Computed values

wet chemical oxidation of the In-Sb bond in InSb (cluster model InCl$_{2}$(H$_{2}$O)-SbH$_{2}$) by aqueous Br$_{2}$, 1 M etchant, +3 explicit H2O, multi-step oxidation; LC-ωPBE-D3(BJ)/SMD//B3LYP-D4 (remark: this method missed its lab check; no saddle was found, so a constrained structure stands in for it; in ωB97M-V/SMD it lies below a neighboring minimum, so is no barrier from that side; includes the metal's uptake of water; the metal may hold too few waters); Gibbs energy of the first transition state relative to the separated reactants (Sb-Br forms and Br-Br breaks, 25 °C): 9.7 kJ/mol
the aqueous cleavage of the Ge-O bond of Ge(OH)-OGeOH (a cluster model of GeO) by HF2⁻, 3 further explicit waters, etchant at 1 mol/L, associative path; r²SCAN-D4/SMD//B3LYP-D4 (remark: this method missed its lab check; no saddle was found, so a constrained structure stands in for it; in ωB97M-V/SMD it lies below a neighboring minimum, so is no barrier from that side); Gibbs energy of the first transition state relative to the separated reactants (Ge-F forms and H transfer, 25 °C): 19.1 kJ/mol